{"formula": "RuKCl₆", "sg": "R3̄, No. 148", "xc": "r²SCAN+rVV10 shifted to the HSE06 gap", "refractive index at 589 nm (across c)": 2.75, "refractive index at 589 nm (along c)": 2.97}